First-principles data

* wurtzite GaN, Fe-Si pair (Fe<sub>Ga</sub>–Si<sub>Ga</sub>), charge +1, spin 5/2, about C1 symmetry, nucleus: Ga with 4 N at 1.93 to 2.01 Å, 3.15 Å from the atom with the most spin: DD-PBE0 on HSE06 geometries (remark: the isotropic part lacks core polarization) gallium-69 contact hyperfine constant 8.07 MHz, axial hyperfine coupling constant b of ⁶⁹Ga (with A∥ = a + 2b) 1.04 MHz